Simulation summary

[r²SCAN+rVV10] Hf3Sc3Rh4In6 (Amm2): calculated energy gap = 0.00 eV
[r2SCAN] Hf7Ta (Im-3m): calculated energy gap = 0.00 eV
[HSE06] AlRaSiH (No. 156): calculated energy gap = 1.26 eV
[PBEsol+DMFT] Cu₂Ni₃Co (No. 99): calculated energy gap = 0.00 eV
[mTASK] Nb₃TiCN₃ (No. 160): calculated energy gap = 0.00 eV
[HSE06] SnInAu₂, thin (100)-oriented layer, approximately 8 Å in thickness, {11-20}-oriented in the parent hexagonal frame, antimony in place of the outermost indium: calculated energy gap = 0.00 eV
[HSEsol+SOC] HfLa₂MgO₆, thin (11-20)-oriented layer, thickness of about 11 Å, with substitution of the outermost O by S: calculated energy gap = 4.14 eV
[PBEsol] Au₂PdHf (001) (No. 59), t_film = 5.0 Å: calculated energy gap = 0.00 eV
[HSE06] ZnLiRbO₂ (No. 12): calculated energy gap = 3.81 eV
[HSE06] GaPtV (No. 107): calculated energy gap = 0.00 eV
[HSE06] Heusler SnRu₂Ti (No. 225): calculated energy gap = 0.69 eV
[HISS] Zn₂CdO₃ (010) (No. 9), t_film = 5.0 Å: calculated energy gap = 3.12 eV
[PBEsol] NbBiO₄ (101) (No. 88), t_film = 9.6 Å: calculated energy gap = 2.95 eV [expt.: bulk NbBiO4 (phase not stated): band gap 2.6 eV]
[LDA] W₃NbS₈ (No. 6): calculated energy gap = 0.00 eV
[HSE12] Nb₂TaSi₂ (No. 127): calculated energy gap = 0.00 eV
[HISS+SOC] GaZnIrTi (110) (No. 216), t_film = 10.8 Å: calculated energy gap = 0.00 eV